Computed values

HSE gives substitutional Se on the S site (Se_S) (site 2 of 3) in a sheet of W₂S₃Te (dopant: Se, 8.33%) (remark: doubtful) a CBM depth below vacuum of 4.15 eV.
BEEF-vdW gives the (010) Sr₂HgAsSb surface in Cmc2₁ (d_slab = 16.7 Å) a CBM depth below vacuum of 2.78 eV.
HSE12s predicts that the (010) Mn₂Ta₂O₇ surface in C2/m (d_slab = 8.9 Å) (remark: not the ground state) has a CBM depth below vacuum of 2.51 eV.
r2SCAN+SOC predicts that the (101) BaAlSiF surface in P4/nmm (d_slab = 11.5 Å) has a CBM depth below vacuum of 3.76 eV.
vdW-DF2 predicts that the (001) cotunnite-type manganous fluoride surface (d_slab = 6.9 Å) (remark: not the ground state) has a CBM depth below vacuum of 4.23 eV.
r2SCAN+rVV10+SOC gives the (11-20) surface of Pb2SnSTe2 in P3m1 (4.4 Å film) a CBM depth below vacuum of 3.69 eV.
r2SCAN+D3(BJ) predicts that a 2D sheet of InGaSTe in R3m (N = 2 layers) (remark: doubtful) has a CBM depth below vacuum of 4.87 eV.
MVS gives the (11-20) surface of RbHS in R3m (10.3 Å film) a CBM depth below vacuum of 0.89 eV.